DFT results

crystal & symmetry & case & theory & result \\
\hline
Co₄Pt₃Ni & Immm & - & DFT-PBEsol & heat of formation -0.07 eV per atom \\
MgLa₂CoC & P4/mmm & under an applied pressure of 8 GPa & MACE-MPA-0 (machine-learned potential) & cell volume per atom 19.9 Å³/atom \\